Computed values

DD-RSH-CAM run on Ba2AlNbO6 in Fm-3m finished: calculated band gap = 5.68 eV
r²SCANh run on Cs2MoF5 in P4/mmm (remark: not the ground state) finished: calculated band gap = 3.05 eV